amorphous TiO2, reaction Ti-O + H2S → Ti-SH + H-O of one molecule with one Ti-O bond, at one 2.08 Å bond picked for a low transition state and for a low product, with the attacked Ti bonded to 5 O, and the leaving O to 2 Ti at an angle of 143° to the bond by transition-state theory on r2SCAN+rVV10 (remark: not checked against measurements; a learned potential made the glass; other bonds change too; may be several orders of magnitude too high; the search is unsure in glasses with a metal; includes the molecule's move from another atom, where it may react more easily; the attacked bond doesn't fully break; no tunnelling or back reaction) => log10 of the rate constant in s⁻¹ (once the molecule is beside the bond, 25 °C) 7.5
(101) face of alpha-cristobalite SiO<sub>2</sub> carrying 4.9 hydroxyls per square nanometre as single silanols, C atom (in C4H12N2Sb; bonded to 3 H and N; one of 4 alike) of the adsorbed product of the step O-H* + Sb(NMe2)3 → O-Sb(NMe2)2* + HNMe2, at a coverage of 0.61/nm² by HSE06 ΔSCF on r2SCAN+rVV10 geometries (remark: not checked against measurements; the product may have lower forms; less sure, as electrons probably drifted into a level that the hole pulls down) => core-level C 1s binding-energy shift (relative to C bonded to 3 H and N in gaseous Sb(NMe2)3) 0.14 eV
Pt substituting for Ru in amorphous Ru<sub>70</sub>Ta<sub>30</sub>, averaged over the different sites by PBEsol on r2SCAN geometries (remark: the same calculation in r2SCAN missed its lab check; a learned potential made the glass; sites were chosen for an easy hop of the host's atom) => activation energy of the vacancy hop relative to Ru's own (barrier difference less binding) -0.29 eV
Y at the Cu(111)/Ru(0001) coincidence interface, A = 0.72 nm² per solute, coincidence lattice of 13:12 surface meshes, azimuthal rotation 16.1°, Ru strained by -2.7% and -2.7% by DFT (PBEsol) (remark: not checked against measurements; an idealized interface, with no sites tried inside the Ru) => segregation energy from a substitutional site in bulk Cu (negative if bound) (most stable site) -0.82 eV
beta-Si3N4 (P63/m), Pd on Si's site, charge -1, spin 3/2, about Cs symmetry, nucleus: Si with 4 N at 1.68 to 1.74 Å, 3.09 Å from the atom with the most spin by HSE06 hybrid DFT (remark: the ground state is unsure; the isotropic part lacks core polarization) => isotropic ²⁹Si hyperfine coupling a 2.19 MHz, axial ²⁹Si hyperfine coupling b (A∥ = a + 2b) -0.43 MHz
free-standing Hf<sub>0.5</sub>Zr<sub>0.5</sub>O<sub>2</sub> slab (parent phase: tetragonal P42/nmc, orientation: (001), cation layers: 6), orientation referred to a 3.6 Å × 3.6 Å × 5.2 Å cell, cation planes alternately Hf and Zr, 2 surface O per 26 Å² on each face replaced with 2 F apiece by r2SCAN+rVV10 (remark: not checked against measurements; it may have no barrier to the lower form; only metastable) => surface energy (mean of both faces, relative to the crystal and free HF and H2O at 0 K) -0.88 J/m², energy relative to the bulk monoclinic (P21/c) phase and free HF and H2O at 0 K -140.3 meV per cation, energy above the lowest structure found for this film 110 meV per cation
aqueous conversion of [Sn(C2H7O7P2)(H2O)4]⁺ (roughly square pyramidal, singlet, ligand bound by 1 phosphoryl O, protonated at alcohol O and phosphoryl O ×3) to [Sn(C2H7O7P2)(H2O)2]⁺ (seesaw, singlet, ligand bound by 2 phosphoryl O, protonated at alcohol O and phosphoryl O ×3), balanced by liquid water; ligand, in any protonation state: 1-hydroxyethane-1,1-diphosphonate by LC-ωPBE-D3(BJ)/SMD//B3LYP-D4 with no outer waters (remark: not checked against measurements) => standard Gibbs energy change at 25 °C -16.8 kJ/mol
t-phase Hf<sub>0.25</sub>Zr<sub>0.75</sub>O<sub>2</sub> (P42/nmc) with 6.25% Mg (cation-site basis) and 3.12% compensating O vacancies (O-site basis), zero pressure, one Zr<sub>23</sub>Hf<sub>7</sub>Mg<sub>2</sub>O<sub>62</sub> SQS by HSE06 on r2SCAN+rVV10 geometries (remark: not checked against measurements) => highest filled level relative to the polar Pca21 phase's (aligned at the anions) -0.16 eV, lowest empty level relative to the polar Pca21 phase's (aligned at the anions) 0.28 eV